Calculated properties

ordered AlAs0.75Sb0.25 (Amm2, #38) was studied in PET-OMat-S (machine-learned potential), where its volume equals 25.2 Å³ per atom.

Within GGA-PBE, VZrCN (P4/mmm, #123) (remark: doubtful) is found to have a computed band gap of 0.00 eV.

ordered MoSe1.25Te0.75 (P3m1, #156) was studied in GGA-PBE (remark: doubtful: the gap is so narrow that the bands may be inverted), where its mean electron effective mass equals 0.62 electron masses.

La5Pb3C (P63/mcm, #193) was studied in DFT-LDA (remark: doubtful), where its density of states within about 0.4 eV of the Fermi level equals 0.872 states/eV per atom.

HfSn3Te8 (P2/m, #10) was studied in PBE+D3(BJ), where its computed band gap equals 0.00 eV.

TaMo2ReS8 (Pmm2) (+2% biaxial strain in the (010) plane, other dimensions held) was studied in HSE06@PBE, where its computed band gap equals 0.99 eV.

Within DFT-LDA, ordered SnS0.5Se0.5 (P4/mmm, #123) is found to have a volume of 24.5 Å³ per atom.

LiScO2 (P-6m2, #187) was studied in MACE-MPA-0 (machine-learned potential), where its shear modulus (Hill average) equals 43.40 GPa, its Young's modulus (Hill average) equals 115.0 GPa, its Poisson's ratio (Hill average) equals 0.325, its longitudinal speed of sound in a polycrystal equals 7.523 km/s, its transverse speed of sound in a polycrystal equals 3.830 km/s and its elastic Debye temperature equals 561.7 K.

Fe3IrPt3Ni (P2/m) was studied in MACE-MPA-0 (machine-learned potential), where its bulk modulus equals 225 GPa.

Within PET-OMAD-S (machine-learned potential), InGa2PAs2 (P3m1, #156) is found to have a volume of 23.6 Å³ per atom.

Co3NiSi8 (Pm-3m) was studied in SCAN (remark: doubtful: it includes the strain energy of another functional's geometry), where its formation energy equals -0.43 eV per atom.

Within GGA-PBEsol, ordered In0.875Ga0.125As0.75Sb0.25 (Pm, #6) (biaxially strained by +0.8% in the (100) plane) is found to have a volume of 29.3 Å³ per atom.

Within GGA-PBE, Li2AgIn (F-43m, #216) is found to have a formation energy of -0.30 eV per atom.

Ga2SiO5 (Pnma) was studied in SevenNet-0 (machine-learned potential), where its lowest optical phonon at the zone centre (negative if imaginary) equals 80.69 cm⁻¹.

Within GLLB-SC, O (P3221, #154) is found to have a hole mass (harmonic mean over directions) of 3.745 m_e.

Li4Au2PbSn (R3m, #160) was studied in revPBE, where its formation energy equals -0.46 eV per atom.